Sr12Zn2Co6O25 (C2/m); r²SCAN+U; net spin moment 0.00 μB per atom
tetragonal Cu1 Ga1 Hg2 S4 (I-4); HSE06; net spin moment 0.00 μB per atom
PdAg4Au4 (I4/mmm); r2SCAN; net spin moment 0.00 μB per atom
monoclinic Ag2 Cd1 Se3 Si1 Te1 (Cm); r²SCAN+rVV10; net spin moment 0.00 μB per atom
cubic thorium monoantimonide (ThSb) (Pm-3m); r2SCAN (remark: the magnetic order is undecided); net spin moment 0.35 μB per atom
Sr5Ta4O15 (P-3m1); HSE06; net spin moment 0.00 μB per atom
tetragonal Au2 Rh1 Sc1 (P4/mmm); r2SCAN; net spin moment 0.00 μB per atom
cubic N1 Sb1 Ti3 (Pm-3m); r2SCAN; net spin moment 0.59 μB per atom
Sc3MgCo8 (R3m); r2SCAN; net spin moment 0.83 μB per atom
monoclinic lithium pertechnetate (LiTcO4) (P21/c); r²SCAN+rVV10; net spin moment 0.00 μB per atom
trigonal C1 V1 W1 (P3m1); r2SCAN; net spin moment 0.00 μB per atom
cubic Ge1 V7 (Pm-3); r2SCAN; net spin moment 0.00 μB per atom
trigonal Al2 Si2 Y1 (P-3m1); r2SCAN; net spin moment 0.00 μB per atom
Mo3Mn3B8 (Pmm2); r2SCAN; net spin moment 0.00 μB per atom
ZrFeAl (Amm2); r2SCAN (remark: the magnetic order is undecided); net spin moment 0.16 μB per atom
orthorhombic Hg2 I1 P1 (Pnma); HSE06+D3; net spin moment 0.00 μB per atom
InSbS4 (P2/m); r2SCAN; net spin moment 0.00 μB per atom
orthorhombic Ga1 Ge3 Ni2 (C2221); r2SCAN; net spin moment 0.00 μB per atom
MnCo2Ga4 (R-3m); r2SCAN; net spin moment 0.00 μB per atom
MAB phase Mn2AlB2 (Cmmm); r2SCAN; net spin moment 0.00 μB per atom
monoclinic Fe1 Ge2 Mn1 (P21); r2SCAN; net spin moment 1.19 μB per atom
rhombohedral O12 Sc6 Te1 (R-3); r2SCAN; net spin moment 0.00 μB per atom
Cs2MoCl6 (I4/mmm); r2SCAN; net spin moment 0.00 μB per atom
K2PtAs2 (Cmcm); r2SCAN; net spin moment 0.00 μB per atom
Pb3SnTe4 (Pm-3m); r²SCAN+rVV10; net spin moment 0.00 μB per atom
triclinic Co1 Cu1 La3 (P-1); r2SCAN; net spin moment 0.00 μB per atom
tetragonal calcium dicarbide (CaC2) (I4/mmm); r2SCAN; net spin moment 0.00 μB per atom
fcc Hg (Fm-3m); r2SCAN; net spin moment 0.00 μB per atom
orthorhombic dicalcium plumbide (Ca2Pb) (Pnma); r2SCAN; net spin moment 0.00 μB per atom
α-gallium germanium telluride; vdW-DF-cx; net spin moment 0.00 μB per atom
triclinic La1 Ni1 O4 (P-1); r2SCAN; net spin moment 0.00 μB per atom
Mg2CdO3 (P-3m1); r2SCAN; net spin moment 0.00 μB per atom